At the r2SCAN level, N3 W1 Y1 (Pm) shows an electron m* at 6° relative to the a–b plane normal of 2.1 m₀ and a m$_e$* perpendicular to that axis of 0.30 m₀.
At the r²SCAN+rVV10 level, C22H32Cl2Cu2N6O10 (P-1) shows a b-axis electron effective mass of 41 m₀.
According to r²SCAN+rVV10, Rb3Ce2CrS6 (C2/m) has an effective mass of electrons at an angle of 2° to [10$\bar{1}$] of 2.2 m₀, a b-axis electron effective mass of 11 m₀ and an effective mass of electrons at an angle of 5° to [101] of 14 m₀.
According to r2SCAN, Cu2 S2 Sn1 (Pm) has an electron effective mass along a direction 6° from [100] of 0.28 m₀, a b-axis electron effective mass of 0.31 m₀ and an electron m* at 6° relative to the a–b plane normal of 1.7 m₀.
At the r2SCAN level, Na1 O12 Ti2 V3 (R$\bar{3}$c) shows an effective mass of electrons in the (001) plane of 2.0 m₀ and a m$_e$* along c of 2.0 m₀.
At the r²SCAN+rVV10 level, Sr2 Te3 Zn1 (Pnma) shows a b-axis electron effective mass of 0.16 m₀, an electron mass parallel to the a-axis of 0.84 m₀ and a m$_e$* along c of 1.6 m₀.
According to r²SCAN+rVV10, Br1 Cl2 Cs1 Sr1 (P4/mmm) has an effective mass of electrons in the (001) plane of 0.41 m₀ and a m$_e$* along c of 0.40 m₀.
At the r2SCAN level, Ca2 Ge2 In1 Li1 (Pnma) shows a b-axis electron effective mass of 0.12 m₀, an electron mass parallel to the a-axis of 1.3 m₀ and a m$_e$* along c of 1.4 m₀.
According to r²SCAN+rVV10, C$_{12}$H$_{26}$O$_2$ (P2$_1$/c) has a b-axis electron effective mass of 1.8 m₀, an electron mass parallel to the a-axis of 3.1 m₀ and an electron effective mass perpendicular to the ab plane of 16 m₀.
At the r²SCAN+rVV10 level, C$_{22}$H$_{26}$Br$_2$N$_2$O$_2$ (P$\bar{1}$) shows a conduction-band effective mass 18° off the ac-plane normal of 2.6 m₀ and an effective mass of electrons at an angle of 12° to [10$\bar{1}$] of 6.1 m₀.
According to r²SCAN+U+rVV10, Ag1 Br8 Fe2 Tl1 (C2/m) has a b-axis electron effective mass of 15 m₀, an effective mass of electrons at an angle of 15° to [10$\bar{1}$] of 20 m₀ and an effective mass of electrons at an angle of 22° to [101] of 34 m₀.
According to r²SCAN+rVV10, CH$_8$N$_3$O$_3$P (P2$_1$) has an electron effective mass perpendicular to the ab plane of 3.6 m₀, a b-axis electron effective mass of 4.0 m₀ and an electron mass parallel to the a-axis of 9.4 m₀.